According to DFT-r2SCAN, SrY2RhO6 (P2_1/c, monoclinic) has a mean spins with what they induce (Rh) of 1 μB.